crystal	symmetry	case	method	remark	result
Rb₂SeF₆	Fm-3m, #225	-	DFT-PBEsol	-	theoretical energy band gap 4.31 eV
Cu₂Ge₃O₈	C2/m, #12	-	DFT-PBEsol	not the ground state	V/N 10.4 A^3/atom
NaBiZr2O6	R3	-	WC	-	mh* (harmonic average over directions) 3.229 mₑ
VMn₂Al	Fm-3m, #225	-	DFT-PBEsol	doubtful	lowest zone-centre optic mode frequency (negative when imaginary) 256.6 cm^-1
In₄N₂PAs	Pm, #6	sheared by +2.25% between the [010] and [001] axes	DFT-HSE06	-	lowest zone-centre optic mode frequency (negative when imaginary) 44.10 cm^-1
Co₃Si	Pm-3m, #221	biaxially strained by +1.5% in the (111) plane, cell otherwise fixed	LDA (VWN)	-	total magnetic moment per atom 0.63 Bohr magnetons per atom
LaAu₃Ge	Cm, #8	-	DFT-PBEsol	-	DOS near EF (about ±0.2 eV) 0.436 states/eV per atom; ħω_p (directional average) 4.039 eV; direction-averaged ρλ 18.68 10⁻¹⁶ Ω m²
Fe₂Pd₂Al	R-3m, #166	-	EAM (force field)	-	Hill shear modulus 36.19 GPa; aggregate Young's modulus Y (VRH) 99.71 GPa; elastic stiffness constant C11 217.0 GPa; elastic stiffness constant C12 113.0 GPa; elastic stiffness constant C13 90.77 GPa; elastic stiffness constant C33 202.9 GPa